DFT results

Crystal & Case & Method & Remark & Difference in Fermi level depth in the valence band (with SOC minus without, undoped host, rigid bands, equal hole count) [eV] \\
\hline
BAs (F-43m) with Zn on 1.56% of the B sites (5.7×10²⁰ cm⁻³) & periodic array of neutral dopants, at the undoped r2SCAN lattice & r2SCAN & not checked against measurements & 0.062 \\
AlSb (F-43m) with 6.25% of the Sb atoms replaced by C (1.1×10²¹ cm⁻³) & periodic array of neutral dopants, at the undoped r2SCAN+rVV10 lattice & r2SCAN & not checked against measurements & 0.159 \\